formula; case; theory; remark; result
decomposition of surface-bound CH₃C(CH₃)OH to surface-bound CH₃C(CH₃)O and hydrogen adatom on Mo(110); -; harmonic transition-state theory on RPBE//rev-vdW-DF2; -; "200 °C forward rate constant, log10(k/s⁻¹) 8.2; 300 °C forward rate constant, log10(k/s⁻¹) 9.0; 400 °C forward rate constant, log10(k/s⁻¹) 9.6; log10 of the reverse rate constant in s⁻¹ at 300 °C, per site at unit coverages -3.6"
cyclo[CH₂CH₂CHCHCH₂CHCHCH](ads) + O(ads) → cyclo[CCH₂CH₂CHCHCH₂CHCH](ads) + OH(ads) on Rh(211); -; harmonic transition-state theory on RPBE//rev-vdW-DF2; -; "base-10 logarithm of the per-site forward rate constant in s⁻¹ at 200 °C and unit coverages -0.1; base-10 logarithm of the per-site forward rate constant in s⁻¹ at 300 °C and unit coverages 2.2; base-10 logarithm of the per-site forward rate constant in s⁻¹ at 400 °C and unit coverages 3.8; log10 of the reverse rate constant in s⁻¹ at 300 °C, per site at unit coverages -1.0"
reaction Ru(Me-amd)* → Ru(CH3NC(CH3)NCH2)* + H* on Ru(10-11); Me-amd: N,N'-dimethylacetamidinate; harmonic transition-state theory on rev-vdW-DF2; this method missed its lab check on barriers; "200 °C forward rate constant, log10(k/s⁻¹) 8.5; 300 °C forward rate constant, log10(k/s⁻¹) 9.4; 400 °C forward rate constant, log10(k/s⁻¹) 10.1; log10 of the reverse rate constant in s⁻¹ at 300 °C, per site at unit coverages 4.8"
Si–N bond scission in SiN* to give Si* and N* on Ni/Si-terminated NiSi(111); -; harmonic transition-state theory on rev-vdW-DF2; this method missed its lab check on barriers; "200 °C forward rate constant, log10(k/s⁻¹) 4.4; 300 °C forward rate constant, log10(k/s⁻¹) 5.9; 400 °C forward rate constant, log10(k/s⁻¹) 7.0"
CH₃C(CH)O* → CH₃CO* + CH* on Ir(211); -; harmonic transition-state theory on RPBE//rev-vdW-DF2; -; "200 °C forward rate constant, log10(k/s⁻¹) 1.4; 300 °C forward rate constant, log10(k/s⁻¹) 3.4; 400 °C forward rate constant, log10(k/s⁻¹) 4.7; log10 of the reverse rate constant in s⁻¹ at 300 °C, per site at unit coverages -2.0"
elementary step SiI₃OH* + * → SiI₂OH* + I* on tetragonal MoSi₂(112) with Si termination; -; harmonic transition-state theory on r²SCAN+rVV10//rev-vdW-DF2; the same calculation in rev-vdW-DF2 missed its lab check on barriers; "200 °C forward rate constant, log10(k/s⁻¹) 8.2; 300 °C forward rate constant, log10(k/s⁻¹) 9.1; 400 °C forward rate constant, log10(k/s⁻¹) 9.7; log10 of the reverse rate constant in s⁻¹ at 300 °C, per site at unit coverages -5.5; log₁₀ of the surface reaction probability per collision from the gas phase at 300 °C -1.7"